Simulation summary

fivefold site of GaF$_{3}$(01-12), reaction Ga* + F* + HI(g) → GaI* + HF(g) at a top Ga atom (originally bonded to 5 F), in-plane supercell area: 2.01 nm2 / rev-vdW-DF2//r²SCAN+rVV10 (remark: not checked against measurements; a state may be metastable) / ΔE of ligand uptake: -0.40 eV
fluorinated β-Ga$_{2}$O$_{3}$(010) with 11.6×10¹⁴ F/cm², reaction Ga(OiPr)2* + F* + iPrOH(g) → Ga(OiPr)3* + HF(g) at a top Ga atom (originally bonded to 3 F and 2 O), in-plane supercell area: 1.37 nm2 / rev-vdW-DF2//r²SCAN+rVV10 (remark: not checked against measurements; a state may be metastable; the surface is metastable, as it has a lower form) / ΔE of ligand uptake: 0.46 eV
fluorinated α-Al$_{2}$O$_{3}$(0001) with 15.3×10¹⁴ F/cm², reaction Al(C2H5)* + F* + C2H6(g) → Al(C2H5)2* + HF(g) at a top Al atom (originally bonded to 3 O and 3 F), in-plane supercell area: 1.37 nm2 / r²SCAN+rVV10 (remark: not checked against measurements) / ΔE of ligand uptake: 3.58 eV
α-AlF$_{3}$(01-12) with a single AlF$_{3}$ ad-unit, reaction AlBr* + F* + HBr(g) → AlBr2* + HF(g) at the added Al atom (originally bonded to 5 F), in-plane supercell area: 1.92 nm2 / rev-vdW-DF2//r²SCAN+rVV10 (remark: not checked against measurements; a state may be metastable) / ΔE of ligand uptake: 0.42 eV
fluorinated bixbyite In2O3(111), with 3.4 F per nm², reaction In* + F* + Hhfac(g) → In(hfac)* + HF(g) at a top In atom (originally bonded to 3 O and 3 F), 1.78 nm² cell / rev-vdW-DF2//r²SCAN+rVV10 (remark: not checked against measurements; a state may be metastable) / ΔE of ligand uptake: 0.26 eV
(100) crystal face of the δ form of ZnCl$_{2}$, reaction Zn* + NMe3(g) → Zn(NMe3)* at a top Zn atom (originally bonded to 4 Cl), in-plane supercell area: 1.82 nm2 / r²SCAN+rVV10 (remark: not checked against measurements) / ΔE of ligand uptake: -0.93 eV
LaF3(0001), reaction La(CH3)2* + F* + CH4(g) → La(CH3)3* + HF(g) at a top La atom (originally bonded to 9 F), 1.33 nm² cell / RPBE//r²SCAN+rVV10 (remark: not checked against measurements) / ΔE of ligand uptake: 3.52 eV
clean a-HfO$_{2}$, reaction Hf* + Hacnac(g) → Hf(acnac)* + H* (on O) (acnac = 4-iminopent-2-en-2-olate) at a top Hf atom (originally bonded to 5 O), in-plane supercell area: 1.19 nm2 / rev-vdW-DF2//r²SCAN+rVV10 (remark: not checked against measurements; one patch of a glass that a learned potential made) / ΔE of ligand uptake: -2.63 eV
MgCl$_{2}$(10-14) facet, reaction MgH* + Cl* + H2(g) → MgH2* + HCl(g) at a top Mg atom (originally bonded to 5 Cl), in-plane supercell area: 1.56 nm2 / RPBE//r²SCAN+rVV10 (remark: not checked against measurements) / ΔE of ligand uptake: 1.75 eV
HfF$_{4}$(100) + 1 HfF$_{4}$ unit, reaction Hf* + F* + SiH4(g) → HfH* + SiH3F(g) at the added Hf atom (originally bonded to 6 F), in-plane supercell area: 1.52 nm2 / rev-vdW-DF2//r²SCAN+rVV10 (remark: not checked against measurements) / ΔE of ligand uptake: 0.96 eV
InF$_{3}$(01-12) facet, reaction In(acac)2* + F* + Hacac(g) → In(acac)3* + HF(g) at a top In atom (originally bonded to 6 F), in-plane supercell area: 1.17 nm2 / ωB97M-V//r²SCAN+rVV10 (remark: not checked against measurements; a state may be metastable; crowded by its periodic images) / ΔE of ligand uptake: 0.76 eV
bare wurtzite ZnO(10-10), reaction Zn(Me2amd)* + H(Me2amd)(g) → Zn(Me2amd)2* + H* (on O) (Me2amd = N,N'-dimethylacetamidinate) at a top Zn atom (originally bonded to 3 O), 1.34 nm² cell / r²SCAN+rVV10 (remark: not checked against measurements; a state may be metastable; crowded by its periodic images) / ΔE of ligand uptake: -1.66 eV
NiCl$_{2}$(10-14) facet, reaction Ni* + Cl* + CH3COOH(g) → Ni(CH3COO)* + HCl(g) at a top Ni atom (originally bonded to 5 Cl), in-plane supercell area: 1.44 nm2 / rev-vdW-DF2//r²SCAN+rVV10 (remark: not checked against measurements) / ΔE of ligand uptake: 0.36 eV
SnF$_{4}$(001) facet, reaction Sn(hfac)2* + F* + Hhfac(g) → Sn(hfac)3* + HF(g) at a top Sn atom (originally bonded to 6 F), in-plane supercell area: 1.65 nm2 / rev-vdW-DF2//r²SCAN+rVV10 (remark: not checked against measurements; a state may be metastable; crowded by its periodic images) / ΔE of ligand uptake: 1.09 eV
fluorinated monoclinic ZrO2(-111), with 18.0 F per nm², reaction ZrCl3* + F* + SiCl4(g) → ZrCl4* + SiFCl3(g) at a top Zr atom (originally bonded to already come out onto the surface, 6.4 Å from its site, and has 6 F), in a rebuilt form of the surface, 1.33 nm² cell / RPBE//r²SCAN+rVV10 (remark: not checked against measurements; a state may be metastable; the surface has many rebuilt forms, and lower ones may exist; the surface is metastable, as it has a lower form) / ΔE of ligand uptake: 0.37 eV
Ir(111) + adatom, reaction IrCl2(PMe3)* + PMe3(g) → IrCl2(PMe3)2* at the added Ir atom (originally bonded to 3 Ir), in-plane supercell area: 1.59 nm2 / r²SCAN+rVV10 (remark: not checked against measurements; a state may be metastable) / ΔE of ligand uptake: -2.33 eV